First-principles data

* Y₅Sb₄Se in I4/m, No. 87, spin-orbit: if heavy: Ziman's formula (on r²SCAN's electron-phonon coupling, with PBEsol's spin-orbit correction) relative increase in electron-phonon resistivity with temperature at 300 K in r²SCAN (spin-orbit correction included, if any) 0.357 % per K
* Rb2NaBiF6 in P21/c, compare: mixture: PBEsol against the same mixture relaxed again formation energy with respect to competing phases (PBEsol) 7 meV atom⁻¹
* KTmSe2 in R-3m: r²SCAN+rVV10 K_0 44 GPa
* Ni₄SiB in P4/nbm, No. 125, (101) facet, NM calculation: DFT-r2SCAN WF 4.9 eV
* Ti5O in Immm: DFT-r2SCAN total magnetic moment per atom 0.0 Bohr magnetons per atom
* spinel MgRh₂O₄ in Fd3̄m, No. 227, (311) facet: r²SCAN+rVV10 E_surf 2.2 J/m2
* Ta₂Ru₄ZnSi in P4/mmm, No. 123: r²SCAN+rVV10 total magnetic moment per atom 0.0 Bohr magnetons per atom
* magnesium polonide (MgPo) in F4̄3m, No. 216: DFT-HSE06 computed min. direct gap 1.83 eV
* PdUS2 in P21/c: DFT-r2SCAN (remark: the magnetic order is undecided) total magnetic moment per atom 0.0 Bohr magnetons per atom
* ZnInSbTe in Cc, No. 9, (010) facet: r²SCAN+rVV10 ionisation energy 5.0 eV
* Sc₃Zn₂Al₆Ge in Pmmm, No. 47, (113) facet: DFT-PBEsol E_surf 1.4 J/m2
* Cu₂Ga₃AsSe₂S₂ in I4̄m2, No. 119, bands: hse06, direction: fastest, kelvin: 300, field: 100, length: 50: ensemble Monte Carlo (on r²SCAN's valleys corrected by HSE06) electron peak velocity v_peak 1.76 10⁷ cm/s, field required for 90% of maximum electron velocity 10 kV/cm, field E_peak of maximum electron drift velocity 14 kV/cm, electron drift velocity reduction from E_peak to 2E_peak 26 %, electron drift velocity at 100 kV/cm 0.85 10⁷ cm/s, mean electron energy ⟨E⟩ (F = 100 kV/cm) 0.658 eV
* SrLa2Nb2WO12 in C2/c: DFT-r2SCAN K_0 100 GPa
* Rb₃C₆F₂ in R3̄m, No. 166: DFT-r2SCAN total magnetic moment per atom 0.0 Bohr magnetons per atom
* ZnMnTi₂O₆ in R3, No. 146: r²SCAN+U E_form -2.7 eV per atom
* Nd3Ni2TaO9 in P21/c: r²SCAN+U (remark: 4f moments left out) total magnetic moment per atom 0.0 Bohr magnetons per atom
* Mg7Cd3Se2S8 in P3m1, (11-20) surface: DFT-r2SCAN E_surf 0.5 J/m2
* AcBr₂F in R3m, No. 160: DFT-HSE06 computed VBM–CBM gap 5.4 eV
* Co7Ni8Ga in P4/mmm, (221) surface: DFT-r2SCAN E_surf 2.1 J/m2
* molybdenum sesquioxide (Mo₂O₃) in Pbcn, No. 60: r²SCAN+U K_0 210 GPa
* Mg₆Ga₂N in P4/mmm, No. 123, (100) facet: DFT-r2SCAN (remark: perhaps lowered by a distortion) E_surf 1.0 J/m2
* CsNdO₂ in P6₃/mmc, No. 194, temperature: 300: r²SCAN+rVV10 r2SCAN-BTE phonon thermal conductivity at 300 K, maximised over all directions 7.40 W m⁻¹ K⁻¹, isotopically pure average lattice thermal conductivity at 300 K (r2SCAN, BTE) 6.47 W m⁻¹ K⁻¹, four-phonon contribution to the total scattering rate of heat-carrying phonons at 300 K (BTE, r2SCAN) 10.0 %, phonon mean free path at which the normalized cumulative κ_L reaches 0.5 (BTE with r2SCAN, T = 300 K) 18.7 nm, lattice thermal conductivity along the a axis at 300 K from the Boltzmann transport equation with r2SCAN 7.40 W m⁻¹ K⁻¹, lattice thermal cond. κ_latt ∥ b (T = 300 K, r2SCAN, Boltzmann eq.) 7.40 W m⁻¹ K⁻¹
* CuPt2RhO6 in C2/m: r²SCAN+U total magnetic moment per atom 0.0 Bohr magnetons per atom
* aluminium titanate (Al₂TiO₅) in P1̄, No. 2: DFT-r2SCAN high-frequency dielectric constant 3.82, lowest zone-center optical phonon frequency 120 1/cm, maximum zone-center phonon frequency with LO-TO splitting 949 1/cm, lowest polar phonon frequency 143 1/cm, birefringence Δn at zero frequency 1.32